Simulation summary

When a defect pair of a boron substitutional on carbon and a magnesium substitutional on silicon in 4H-SiC (on the hexagonal site of Si and the quasi-cubic site of C, magnetic moment 2 μB at charge +1 and 1 μB at charge 0, metastable configuration at charge +1) is calculated with DFT-HSE06 (remark: one charge is never the lowest (negative U); such barriers missed their lab check, and real ones can be far lower), the classical capture barrier from the configuration-coordinate curves (hole capture at charge 0) is 0.00 eV and the Marcus capture barrier (hole capture at charge 0) is 0.00 eV.

We ran DD-r2SCAN on N on O's site next to a vacancy of Ga in beta-Ga2O3 (space group C2/m) (on the Ga site with 4 O neighbours at a mean 1.84 Å and the O site with 3 Ga neighbours at a mean 1.91 Å, net spin 1 μB at charge +3 and 0 μB at charge +2, in a metastable form at charge +2) (remark: one charge is never the lowest (negative U); the same atoms are lower as another defect; it has rearranged away from the named sites; such barriers missed their lab check, and real ones can be far lower) and found that its classical capture barrier from the configuration-coordinate curves (electron capture at charge +3) is 0.11 eV and its Marcus capture barrier (electron capture at charge +3) is 0.10 eV.